* BiP2V3C6, sheet: PBEsol average distance from each atom to its closest neighbor 1.901 Å, out-of-plane distance between the outermost atoms 3.769 Å, unit cell dimension a 5.384 Å, average nearest-neighbor distance around Bi (CN = 3) 2.357 Å, average nearest-neighbor distance around P (CN = 3) 1.853 Å
* ZrTa$_2$Ga$_9$ (100) surface (space group C2/m, #12), 20.7 Å thick film: PBEsol average distance from each atom to its closest neighbor 2.658 Å, slab thickness d between the centres of the outermost atoms 18.98 Å, shortest interatomic distance d$_{min}$ 2.527 Å
* rutile MoO$_2$ (100) surface (space group P4$_2$/mnm, #136), 9.3 Å thick film: PBE average distance from each atom to its closest neighbor 1.961 Å, slab thickness d between the centres of the outermost atoms 9.013 Å, shortest interatomic distance d$_{min}$ 1.920 Å
* WMoO$_6$ (space group Pmn2$_1$, #31), nanosheet, N = 2 layers: rev-vdW-DF2 average distance from each atom to its closest neighbor 1.788 Å, out-of-plane distance between the outermost atoms 13.61 Å, average spacing between adjacent layers 7.224 Å
* Ag$_3$AuS$_2$ (0001) surface (space group R32, #155), 11.0 Å thick film: LDA average distance from each atom to its closest neighbor 2.297 Å, slab thickness d between the centres of the outermost atoms 10.20 Å, shortest interatomic distance d$_{min}$ 2.226 Å
* Al5GaN6 (space group P31m), (10-10) surface, 9.4 Å film: r2SCAN average distance from each atom to its closest neighbor 1.842 Å, slab thickness d between the centres of the outermost atoms 7.889 Å, shortest interatomic distance d$_{min}$ 1.779 Å
* CuI-V, nanosheet, N = 2 layers: r2SCAN+D3(BJ) average distance from each atom to its closest neighbor 2.642 Å, out-of-plane distance between the outermost atoms 9.838 Å, average spacing between adjacent layers 6.423 Å
* CSi2 (space group P3m1), (11-20) surface, 6.4 Å film: PBEsol average distance from each atom to its closest neighbor 1.918 Å, slab thickness d between the centres of the outermost atoms 6.259 Å, shortest interatomic distance d$_{min}$ 1.793 Å
* Mg$_2$CdZnO$_4$ (11$\bar{2}$0) surface (space group P3m1, #156), 6.7 Å thick film: PBE average distance from each atom to its closest neighbor 1.960 Å, slab thickness d between the centres of the outermost atoms 5.650 Å, shortest interatomic distance d$_{min}$ 1.878 Å
* Ga$_2$Al$_3$As$_5$ (11$\bar{2}$0) surface (space group Cm, #8), 4.0 Å thick film: r2SCAN average distance from each atom to its closest neighbor 2.386 Å, slab thickness d between the centres of the outermost atoms 2.470 Å, shortest interatomic distance d$_{min}$ 2.383 Å
* CuPt-ordered InGaSb$_2$ (11$\bar{2}$0) surface (space group R3m, #160), 6.7 Å thick film: PBEsol average distance from each atom to its closest neighbor 2.696 Å, slab thickness d between the centres of the outermost atoms 5.178 Å, shortest interatomic distance d$_{min}$ 2.637 Å
* tetrataenite (NiFe), (110) facet, 5.2 Å thick film: PBEsol average distance from each atom to its closest neighbor 2.444 Å, slab thickness d between the centres of the outermost atoms 3.469 Å, shortest interatomic distance d$_{min}$ 2.431 Å